First-principles data

SnZnCu4La2 in P-3m1, trigonal by r²SCAN => worst-axis resistivity scaling figure of merit ρ0 × λ 26.8 ×10⁻¹⁶ Ω m²
SnPd14Ti in P4/mmm, tetragonal by r²SCAN => worst-axis resistivity scaling figure of merit ρ0 × λ 13.6 ×10⁻¹⁶ Ω m²
La2Ni3Ga6 in P-62m by r²SCAN => worst-axis resistivity scaling figure of merit ρ0 × λ 28.1 ×10⁻¹⁶ Ω m²
CrRh2Pd in R-3m by r²SCAN => worst-axis resistivity scaling figure of merit ρ0 × λ 22.8 ×10⁻¹⁶ Ω m²
Bi3Pd3Sr in P6_3/m, hexagonal by r2SCAN+rVV10 => worst-axis resistivity scaling figure of merit ρ0 × λ 30.6 ×10⁻¹⁶ Ω m²
BiSnPd2Ba in P2_1/m, monoclinic by r2SCAN+rVV10 => worst-axis resistivity scaling figure of merit ρ0 × λ 47.5 ×10⁻¹⁶ Ω m²
Ni6Cu5Ge in Immm by r²SCAN => worst-axis resistivity scaling figure of merit ρ0 × λ 10.4 ×10⁻¹⁶ Ω m²
Au8Ag2Cu in C2/m, monoclinic by r²SCAN => worst-axis resistivity scaling figure of merit ρ0 × λ 10.9 ×10⁻¹⁶ Ω m²
Ni5Co2V in Fmm2, orthorhombic by r²SCAN => worst-axis resistivity scaling figure of merit ρ0 × λ 14.7 ×10⁻¹⁶ Ω m², spin polarisation of the current 11 %
SrPdO2 in Cmme by r²SCAN => worst-axis resistivity scaling figure of merit ρ0 × λ 137 ×10⁻¹⁶ Ω m²
Ga4FeY in P2_1/m, monoclinic by r²SCAN => worst-axis resistivity scaling figure of merit ρ0 × λ 47.0 ×10⁻¹⁶ Ω m²
Pd6FeNb in P4/mmm, tetragonal by r²SCAN => worst-axis resistivity scaling figure of merit ρ0 × λ 38.0 ×10⁻¹⁶ Ω m²
La3Si2O in C2/c by r²SCAN => worst-axis resistivity scaling figure of merit ρ0 × λ 62.4 ×10⁻¹⁶ Ω m²
InPd2Ge in P2_1/m, monoclinic by r²SCAN => worst-axis resistivity scaling figure of merit ρ0 × λ 16.9 ×10⁻¹⁶ Ω m²
germanium ditelluride in Ibam, orthorhombic by r2SCAN+rVV10 => worst-axis resistivity scaling figure of merit ρ0 × λ 186 ×10⁻¹⁶ Ω m²
IrMnNi2O8 in Cmmm, orthorhombic by r2SCAN+U => worst-axis resistivity scaling figure of merit ρ0 × λ 39.0 ×10⁻¹⁶ Ω m², spin polarisation of the current 17 %
CuRhCa2 in Amm2, orthorhombic by r²SCAN => worst-axis resistivity scaling figure of merit ρ0 × λ 55.3 ×10⁻¹⁶ Ω m²
Cr3Se3S in Cm, monoclinic by r²SCAN => worst-axis resistivity scaling figure of merit ρ0 × λ 84.3 ×10⁻¹⁶ Ω m², spin polarisation of the current 100 %
Mg2Ir3Ga2 in R-3m by r²SCAN => worst-axis resistivity scaling figure of merit ρ0 × λ 18.8 ×10⁻¹⁶ Ω m²
Al4InCu3La2 in P-4m2, tetragonal by r²SCAN => worst-axis resistivity scaling figure of merit ρ0 × λ 28.6 ×10⁻¹⁶ Ω m²
Ba2MgIn in Imm2 by r²SCAN => worst-axis resistivity scaling figure of merit ρ0 × λ 64.6 ×10⁻¹⁶ Ω m², spin polarisation of the current -1 %
ScAmSb in P4/nmm, tetragonal by r2SCAN+rVV10 => worst-axis resistivity scaling figure of merit ρ0 × λ 49.4 ×10⁻¹⁶ Ω m², spin polarisation of the current 71 %
CoAsTe in Pmn2_1, orthorhombic by r²SCAN => worst-axis resistivity scaling figure of merit ρ0 × λ 90.8 ×10⁻¹⁶ Ω m²
Au5Ag3 in Cmmm, orthorhombic by r²SCAN => worst-axis resistivity scaling figure of merit ρ0 × λ 11.0 ×10⁻¹⁶ Ω m²